Computed values

H transfer to the surface (Si₃H₈* → SiH₃SiH₂SiH₂* + H*) on the Si-terminated C54-TiSi₂(111) slab with a preadsorbed Si adlayer of 8.8 atoms nm⁻² (lateral cell area: 1.36 nm²) was studied in RPBE//rev-vdW-DF2 (remark: not checked against measurements), where its reaction energy (each species adsorbed separately) equals -0.59 eV.
Within HSE06-D3(BJ)//r2SCAN+rVV10 with a CCSD(T) cluster correction, the etch step (*N)2SiF2 + HF(g) + H2O(g) → (*N)SiF3 + *NH + H2O(g) (HF breaking the Si-N back bond, with H2O as the proton's relay; once the site has reacted with 1 HF) on a-Si₃N₄ (NH₂ areal density = 4.3 nm⁻², NH areal density = 4.3 nm⁻²) (site: Si, initial bonds: F 1.59 Å, F 1.61 Å, N 1.73 Å, N 1.75 Å, bond broken: 1.73 Å, cell area: 1.16 nm²) (remark: not checked against measurements; its edge-sharing tetrahedra may be unusually reactive; one patch of a glass that a learned potential made; one site of one small amorphous model; the surface is metastable, as it has a lower form) is found to have a reaction energy (from the separated reactants to the separated products) of -0.14 eV and a reaction energy (from the separated reactants to the adsorbed products, before desorption) of -0.64 eV.
The reaction [C2H5O]* + HfCp(NMe2)3 → NMe2* + [C2H5O]Hf(C5H5)(NMe2)2 (HfCp(NMe2)3 = (cyclopentadienyl)tris(dimethylamido)hafnium) at a full inhibitor layer of ethanol (bound by EtOH + OH* → C2H5O* + H2O; 5.9 per nm²), less one molecule per cell, on non-crystalline HfO₂ with 6.7 surface OH groups per square nanometer (slab cell with a surface area of 1.19 nm²) was studied in optB88-vdW//r2SCAN+rVV10 (remark: not checked against measurements; in the adsorbed product the ligand only bridges to the surface; one patch of a glass that a learned potential made), where its reaction energy (from the separated reactants to the adsorbed products) equals 1.49 eV.
the dissociation of adsorbed CH₃CH(CH₃)CH₂C(CH₃)CH₃ into adsorbed CH₃CH(CH₃)CHC(CH₃)CH₃ and H on Ru(0001) was studied in rev-vdW-DF2 (remark: not checked against measurements), where its reaction energy (each species adsorbed separately) equals -0.57 eV.
the conversion of adsorbed RhCl(PF₃)₂ and adsorbed boron into adsorbed Rh(PF₃)₂ and adsorbed BCl on Rh(211) was studied in optB88-vdW//rev-vdW-DF2 (remark: this method puts whole depositions too far uphill; a bond is so stretched that an adsorbate may be little more than its pieces), where its reaction energy (each species adsorbed separately) equals -0.09 eV.
Within rev-vdW-DF2, the reaction CH3CH2C(O)CHCHCHCH* + O* → CH3CHC(O)CHCHCHCH* + OH* on Ni(111) (remark: not checked against measurements; close to its periodic image, so may depend on the cell's size) is found to have a reaction energy (each species adsorbed separately) of 0.04 eV.
The reaction Br* + H* → HBr(g) (recombinative desorption) at two bonded surface atoms (Ge-Br and Ge-H) on otherwise H-saturated Ge(110) (lateral cell area of 1.36 nm²) was studied in RPBE//r2SCAN+rVV10 (remark: not checked against measurements), where its reaction energy (to the separated products) equals 1.46 eV, its reaction energy (to the adsorbed products, before desorption) equals 1.59 eV and its desorption energy of the gaseous product equals -0.13 eV.
Within optB88-vdW//r2SCAN+rVV10, the reaction MoCl5 → MoCl4* + Cl* at a full inhibitor layer of p-toluidine (bound by toluidine → C7H8N* + ½ H2; 2.0 per nm²), less one molecule per cell, on clean (110) surface of molybdenum (slab cell with a surface area of 1.54 nm²) (remark: not checked against measurements; other bonds change too) is found to have a reaction energy (from the separated reactants to the adsorbed products) of -7.24 eV.
The reaction Si-O + HF → Si-F + H-O of one molecule with one Si-O bond in amorphous silicon oxycarbide with 9% C and no H (modelled as Si42C10O64) (at one 1.63 Å bond picked as typical, with the attacked Si bonded to 4 O, and the leaving O to 2 Si at an angle of 134° to the bond) was studied in r2SCAN+rVV10 (remark: this method missed its lab check on reaction energies; the glass is a bond-switching model; the attacked bond doesn't fully break), where its reaction energy (from the free gas and the empty glass, negative if favourable) equals 0.13 eV.
The reaction Si-O + NH3 → Si-NH2 + H-O of one molecule with one Si-O bond in amorphous SiOₓ with x = 1.75 (modelled as Si40O70) (at one 1.63 Å bond picked for a low transition state, with the attacked Si bonded to 4 O, and the leaving O to 2 Si at an angle of 140° to the bond) was studied in r2SCAN on r2SCAN+rVV10 geometries (remark: the same calculation in r2SCAN+rVV10 missed its lab check on reaction energies; the glass is a bond-switching model), where its reaction energy (from the free gas and the empty glass, negative if favourable) equals 0.19 eV.
dissociation of adsorbed CH₃C(C)CH₃ into CH₃C(C)CH₂* and H* on Al-terminated Al₃Ti(110) was studied in RPBE//rev-vdW-DF2 (remark: not checked against measurements), where its reaction energy (each species adsorbed separately) equals 0.51 eV.
Within RPBE//rev-vdW-DF2, the reaction Mo((CH3)3CN)2(N(CH3)2)2(NH2)* + H* → Mo((CH3)3CN)2(N(CH3)2)(NH2)* + HN(CH3)2* on Mo/N-terminated β-Mo2N(001) (remark: this method puts whole depositions too far uphill) is found to have a reaction energy (each species adsorbed separately) of -2.26 eV.
The reaction C2F3O2* + H* → CF3COOH at a full inhibitor layer of CF3COOH (bound by CF3COOH + OH* → C2O2F3* + H2O; 3.4 per nm²) on non-crystalline SiO₂ with 4.1 surface OH groups per square nanometer (slab cell with a surface area of 1.45 nm²) was studied in r2SCAN+rVV10 (remark: this method missed its lab check on layers' densities and losses; one patch of a glass that a learned potential made; the adsorbed product is no minimum; the slab has a lower form), where its reaction energy (to the adsorbed products) equals 0.73 eV and its desorption energy of the gaseous product equals 0.74 eV.
Within optB88-vdW//rev-vdW-DF2, Co(CH₂CHCH)* → Co* + CH₂CHCH* on the Al/Co-terminated (110) surface of CoAl (remark: this method puts whole depositions too far uphill; the program warned about an electronic state) is found to have a reaction energy (each species adsorbed separately) of -0.07 eV.
Within RPBE//rev-vdW-DF2, AlCl₄(a) → AlCl₃(a) + Cl(a) on IrAl(110)-Al/Ir (remark: this method puts whole depositions too far uphill) is found to have a reaction energy (each species adsorbed separately) of -0.47 eV.
Within rev-vdW-DF2, Ta(NH)Cl₄* → TaCl₄* + NH* on the N-terminated ε-TaN(101̄1) surface (remark: this method puts whole depositions too far uphill; a bond is so stretched that an adsorbate may be little more than its pieces) is found to have a reaction energy (each species adsorbed separately) of -0.63 eV.
the reaction MoO2Br2* + H* → MoO2Br* + HBr* on Si-terminated hexagonal MoSi2(10-11) was studied in rev-vdW-DF2 (remark: this method puts whole depositions too far uphill), where its reaction energy (each species adsorbed separately) equals 1.08 eV.
Within RPBE//rev-vdW-DF2, the reaction AlH(iPr-amd)* → AlH* + iPr-amd* on Al/Ni-terminated NiAl(110) (iPr-amd: N,N'-diisopropylacetamidinate) (remark: this method puts whole depositions too far uphill) is found to have a reaction energy (each species adsorbed separately) of 1.54 eV.
The reaction AsH2* + H* → AsH* + H2(g) (elimination from an adsorbed fragment; the group's H leaves with the other site's H) at neighbouring atoms of two dimers in one row (Ge-AsH2 and Ge-H) on otherwise H-covered Si(001)-2×1 (2.36 nm² cell) was studied in rev-vdW-DF2//r2SCAN+rVV10 (remark: not checked against measurements), where its reaction energy (to the separated products) equals 0.80 eV.
Within rev-vdW-DF2, dissociation of adsorbed C₂H₂ into CHC* and H* on Al-terminated θ-CuAl₂(001) (remark: not checked against measurements; the surface itself rearranges) is found to have a reaction energy (each species adsorbed separately) of 0.88 eV.
Within rev-vdW-DF2, the reaction Al(CH3CH(CH2)CH3)3* + Ta(CH3)3Cl2* → Al(CH3CH(CH2)CH3)3Cl* + Ta(CH3)3Cl* on Al-terminated Al3Ta(110) (remark: this method puts whole depositions too far uphill; an adsorbed state has a lower form, perhaps behind a barrier) is found to have a reaction energy (each species adsorbed separately) of -1.96 eV.
Within RPBE//rev-vdW-DF2, C₂H₂(a) → CHC(a) + H(a) on Ti₅Si₃(0001)-Si/Ti (remark: not checked against measurements; its magnetic state may differ from rev-vdW-DF2's; the program warned about an electronic state) is found to have a reaction energy (each species adsorbed separately) of -0.54 eV.
Within ωB97M-V//r2SCAN+rVV10, the reaction MoCp2H2 → MoH(C5H5)2* + H* (MoCp2H2 = bis(cyclopentadienyl)dihydridomolybdenum) on amorphous Al2O3 with 7.2 OH per nm² (1.11 nm² cell) (remark: not checked against measurements; one patch of a glass that a learned potential made; the slab has a lower form) is found to have a reaction energy (from the separated reactants to the adsorbed products) of 0.56 eV.
Within r2SCAN+rVV10, the etch step *ZrF4 + HF(g) → *ZrF4-F + H (on 1 O) (HF splitting its H-F bond) on fluorinated monoclinic ZrO2(-111), with 18.0 F per nm² (at a site with one Zr that starts bonded to O at 1.97, O at 1.99, O at 2.24, F at 2.02, F at 2.07, F at 2.16 and F at 2.36 Å, 1.33 nm² cell) (remark: not checked against measurements; the product is barely a minimum; the surface is metastable, as it has a lower form) is found to have a reaction energy (from the separated reactants to the product) of 0.35 eV.
Within rev-vdW-DF2, the reaction Ti(N(CH3)2)3(NH2)(Cp)* → Ti(N(CH3)2)2(NH2)(Cp)* + N(CH3)2* on N/Ti-terminated TiN(100) (remark: this method puts whole depositions too far uphill) is found to have a reaction energy (each species adsorbed separately) of -1.23 eV.
Within r2SCAN+rVV10//rev-vdW-DF2, the reaction SiO* → O* + Si* on W(110) (remark: not checked against measurements) is found to have a reaction energy (each species adsorbed separately) of -1.26 eV.
Within optB88-vdW//r2SCAN+rVV10, the reaction O-H* + RuCp2 → O-Ru(C5H5)* + CpH (RuCp2 = bis(cyclopentadienyl)ruthenium) on wz-CoO(0001) with 5.7 bridging OH nm⁻², as a model of the native oxide on cobalt (slab cell with a surface area of 1.40 nm²) (remark: not checked against measurements; this method nearly closes the oxide's gap) is found to have a reaction energy (from the separated reactants to the adsorbed products) of 0.06 eV, a reaction energy (from the separated reactants to the separated products) of 1.05 eV, a reaction energy (from the separated reactants to the separated products, with the surface annealed) of 0.92 eV and a desorption energy of the gaseous product of 0.99 eV.
the reaction cyclo[C(CH2CH3)(SiH)CHCHCHCH]* → (EtCp)* + SiH* on Ni/Si-terminated NiSi(111) was studied in optB88-vdW//rev-vdW-DF2 (remark: not checked against measurements; the surface itself rearranges), where its reaction energy (each species adsorbed separately) equals -0.90 eV.
Within RPBE//rev-vdW-DF2, F* + NH₃* → HF* + NH₂* on Al-terminated RuAl(100) (remark: not checked against measurements) is found to have a reaction energy (each species adsorbed separately) of 1.53 eV.
Within optB88-vdW//rev-vdW-DF2, bond scission in adsorbed SiH₂OC(CH₃)(CHC(CH₃)(O)) yielding the adsorbates SiHOC(CH₃)(CHC(CH₃)(O)) and H on the Si-terminated (011) facet of PtSi (cell edges b < a < c) (remark: not checked against measurements) is found to have a reaction energy (each species adsorbed separately) of -0.48 eV.
Within rev-vdW-DF2, the step in which adsorbed Al(C₂H₅)₃Cl and adsorbed Rh(CO)₂ react to give adsorbed Al(C₂H₅)₂Cl and adsorbed Rh(C₂H₅)(CO)₂ on Al/Rh-terminated RhAl(110) (remark: this method puts whole depositions too far uphill) is found to have a reaction energy (each species adsorbed separately) of -0.61 eV.
Within optB88-vdW//rev-vdW-DF2, the reaction Al(CH3)2BrCl* + TiBr3* → Ti(CH3)Br3* + Al(CH3)BrCl* on Al-terminated γ-TiAl(110) (remark: this method puts whole depositions too far uphill) is found to have a reaction energy (each species adsorbed separately) of -0.42 eV.